Simulation summary

* orthorhombic Zr3NbTi2Ge4 in Amm2, orthorhombic: SevenNet-0 (machine-learned potential) V/N 18.3 A^3/atom
* (101)-oriented tetragonal CaCu4Zn4 surface in I4/m, tetragonal, 7.6 Å thin film: DFT (PBEsol) (remark: doubtful) density of states within about 0.2 eV of the Fermi energy 0.437 states/eV per atom
* CoPdAu2Sn4 in C2/m, (010) surface, 4.1 Å film: DFT (PBEsol) workfunction 4.50 eV
* (11-20)-oriented rhombohedral NaHgF3 surface in R3c, rhombohedral, 5.9 Å thin film: DFT (PBEsol) surface formation energy 0.25 J/m^2
* Cd4SSe3 in Pmm2: r2SCAN meta-GGA unit cell dimension a 4.293 angstrom, b lattice parameter 8.589 angstrom, length of lattice vector c 6.060 angstrom
* BaSrSnTiO6 in F-43m: DFT-LDA (remark: doubtful) hole effective mass mh* harmonically averaged over directions 1.052 m_0
* hexagonal ZrPd2Sb in P6_3/mmc, hexagonal, germanium dopant on an antimony site (Ge_Sb), substituted fraction x = 1/8: DFT-LDA (remark: doubtful: it includes the strain energy of another functional's geometry) substitutional energy -0.03 eV
* Li2IrCl6 in R-3, sheet, 2 layers: r²SCAN+rVV10 cleavage energy 0.23 J/m^2
* L12 VRh3, copper dopant on a vanadium site (Cu_V), substituted fraction x = 1/8: r²SCAN+SOC density of states within about 0.4 eV of the Fermi energy 0.775 states/eV per atom
* monoclinic SrPd3P in C2/m, monoclinic: r2SCAN meta-GGA unit cell dimension a 8.373 angstrom, b lattice parameter 8.371 angstrom, length of lattice vector c 5.298 angstrom
* rhombohedral Cd4SSe2Te in R3m, rhombohedral, neutral sulfur-on-selenium antisite (S_Se) (site 1 of 2), 32-atom supercell, elemental reference states: HSE06 hybrid DFT (remark: doubtful: it includes the strain energy of another functional's geometry) defect formation energy 0.08 eV
* rhombohedral Ti2InN in R3m, rhombohedral, neutral indium vacancy (V_In), 28-atom supercell, elemental reference states: HSE06 hybrid DFT (remark: doubtful: it includes the strain energy of another functional's geometry) defect formation energy 1.83 eV